formula; space group; functional; remark; result
Mg3Hf2; R-3m; DFT (r2SCAN); metallic, and in good metals electrons carry most of the heat; "bulk/shear modulus ratio 2.31; speed of longitudinal sound waves 3.92 km s⁻¹; sound velocity vT (shear mode) 2.06 km s⁻¹; mean sound speed 2.30 km s⁻¹; Debye temperature 242 K; lower limit of lattice thermal conductivity 0.56 W/(m·K)"
Ni3Zn2Sb; P-3m1; DFT (r2SCAN); metallic, and in good metals electrons carry most of the heat; "bulk/shear modulus ratio 4.19; speed of longitudinal sound waves 4.69 km s⁻¹; sound velocity vT (shear mode) 2.00 km s⁻¹; mean sound speed 2.26 km s⁻¹; Debye temperature 286 K; lower limit of lattice thermal conductivity 0.88 W/(m·K)"
Na2RhNpSe4; P2/m; DFT (r2SCAN); -; effective mass of electrons 0.68 m_e
BaNiIrP2; I-4m2; DFT (r2SCAN); -; V/N 19.3 Å3/atom
CrZrO4; P2/c; r²SCAN+U; -; formation enthalpy -2.89 eV per atom
V5O12; P21/c; r²SCAN+U; -; formation enthalpy -2.30 eV per atom
YSeBr; Pmmn; r²SCAN with spin–orbit coupling; -; "valence-band split-off energy 0.42 eV; spin splitting of the valence band 0.00 meV; α (VB spin splitting) 0.00 eV Å; spin splitting of the conduction band 0.00 meV; spin-splitting parameter α of the conduction band 0.00 eV Å"
Mn2GaGe; I4mm; DFT (r2SCAN); -; "average Bader charge of Mn 0.26 e; average Bader charge of Ga -0.11 e; average Bader charge of Ge -0.40 e"
SrTi4(AsO4)6; R-3; DFT (r2SCAN); -; "elastic constant C11 99.6 GPa; elastic constant C12 14.3 GPa; elastic constant C13 47.6 GPa; elastic constant C33 151 GPa; elastic constant C44 52.1 GPa; elastic constant C14 -6.4 GPa"
Y6Mg23Pt; Fm-3m; DFT (r2SCAN); -; "unscreened Drude plasma frequency ħω_p 2.30 eV; energy of the lowest plasmon mode 11.41 eV; plasmonic quality factor −ε1/ε2 at 633 nm 0.65; solar absorptance of an opaque sample 28 %; light transmittance τv of a 10 nm layer 23 %; average interband ε₂ between 800 and 2500 nm 59"
YCoRu2Ga4; R-3m; DFT (r2SCAN); -; "modulus of rigidity (G) 58.1 GPa; E 151 GPa; ν 0.30; volumetric mass density 8.29 g/cm3; bulk modulus B 117 GPa; universal elastic anisotropy (AU) 2.0"
Ba2Ag3Ga5; P-4m2; DFT (r2SCAN); -; "imaginary part of the interband dielectric function at 0.5 eV 60; imaginary part of the interband dielectric function at 0.75 eV 35; imaginary part of the interband dielectric function at 1 eV 34; imaginary part of the interband dielectric function at 1.25 eV 25; imaginary part of the interband dielectric function at 1.5 eV 30; imaginary part of the interband dielectric function at 2 eV 16"